First-principles data

At the DFT (LDA) level, Al6MoO12 (R-3) (remark: doubtful) shows a CBM effective mass of 6.02 m_e.

At the DFT-r2SCAN level, MgCdAl4O8 (F-43m) shows a CBM effective mass of 0.36 m_e.

According to DFT-PBE, NaLaTi2O6 (Fm-3m) (remark: doubtful) has a CBM effective mass of 0.58 m_e.

At the DFT-PBE level, Mg6SeSTe4 (C222) shows a CBM effective mass of 0.20 m_e.

At the DFT (LDA) level, Ta3VO10 (Pm) shows a CBM effective mass of 2.17 m_e.

At the PBEsol+D3 level, Ga4SeS3 (P3m1) (+1.5% biaxial strain in the (0001) plane) shows a CBM effective mass of 0.15 m_e.

At the rVV10 level, BiSeBr (Pnma) (on the lattice of BiSBr) shows a CBM effective mass of 0.28 m_e.

At the DFT-PBE level, SnSi3O8 (Immm) (-3% biaxial strain in the (001) plane, other dimensions held) shows a CBM effective mass of 0.38 m_e.

At the DFT-PBE level, Ca2MoWO8 (I-4) (remark: doubtful) shows a CBM effective mass of 3.94 m_e.

According to DFT-r2SCAN, NaMnO2 (P-1) has a CBM effective mass of 1.73 m_e.

According to mBJ, Ga2Al2AsSb3 (R3m) has a CBM effective mass of 0.17 m_e.

According to DFT-PBE, rhombohedral KNbO3 (+1% biaxial strain in the (0001) plane) (remark: doubtful) has a CBM effective mass of 1.25 m_e.